First-principles data

ordered Mg1.5Zn0.5SiO4 (space group R-3m, No. 166), (0001) plane strained biaxially by +0.8% by PBEsol -> harmonic mean of the directional hole effective masses 1.397 m_0
Mo7Ti (space group C2/m, No. 12), uniaxially strained by -3% along [001], zero transverse strain by rev-vdW-DF2 -> N(E) within ~0.2 eV of E_F 0.516 states/eV per atom
AlNbTiC (space group P-6m2, No. 187), uniaxially strained by +2% along [0001] by PBEsol -> lowest zone-center optical phonon frequency (negative if imaginary) 85.33 cm^-1
CsBiNb2O7 (space group P4/mmm) by MACE-MPA-0 (machine-learned potential) -> shear modulus (VRH average) 34.97 GPa, Hill Young's modulus E_H 90.93 GPa, C11 195.8 GPa, C12 16.99 GPa, C13 46.03 GPa, C33 95.76 GPa
ordered InGa0.5Al0.5O3 (space group R3, No. 146), ε_biax = +3% in the (0001) plane, all other strains zero by PW91 -> calculated E_g^dir 1.892 eV
GaKSiO4 (space group P63, No. 173) by PBEsol -> ΔH_f -2.42 eV/atom
SnGeSe4 (space group P-3m1) by r²SCAN+D3(BJ) -> ΔH_f -0.28 eV/atom
CdRbBr3 (space group P63mc, No. 186) by r2SCAN -> electron effective mass 0.34 m_0
RbLiMn3O6 (space group C2) by SevenNet-0+D3(BJ) (machine-learned potential) -> lowest zone-center optical phonon frequency (negative if imaginary) -149.9 cm^-1
TlScS2 (space group P63/mmc, No. 194), (10-10) plane strained biaxially by +1% by PBEsol (remark: without LO-TO splitting) -> highest Γ-point phonon frequency 358 cm^-1
defect stannite ZnIn2Se4 (space group I-42m) by PBEsol -> ΔH_f -0.56 eV/atom
YBi2 (space group Cmce), +1.8% shear strain between [001] and [100] by PBEsol -> N(E) within ~0.4 eV of E_F 0.427 states/eV per atom, strain energy E_s 0.287 meV/atom, shear component of the stress tensor 0.102 GPa
NbO2 (space group Pa-3) by r2SCAN -> ΔH_f -2.55 eV/atom; vs measured: NbO2 (I41/a): formation enthalpy -795 kJ/mol (298 K)
Al3NP2 (space group C222), +1% uniaxial strain along [100] by MACE-MPA-0 (machine-learned potential) -> strain energy E_s 0.383 meV/atom, axial stress under uniaxial loading (tensile positive) 0.742 GPa
CoAgK2F6 (space group Fm-3m, No. 225) by MACE-MPA-0 (machine-learned potential) -> bulk modulus B 35 GPa
NbTaO5 (space group Pm, No. 6), uniaxially strained by +0.75% along [001] by PBE (remark: doubtful: the cell's symmetry or starting geometry may have kept it from a lower structure) -> a 3.859 Å, lattice constant b 3.882 Å, mass per unit volume 5.944 g/cm³, mean nearest-neighbour (NN) spacing 1.936 Å, shortest Nb–neighbor distance in the first coordination shell 1.875 Å, longest Nb–neighbour distance in the first coordination sphere 2.291 Å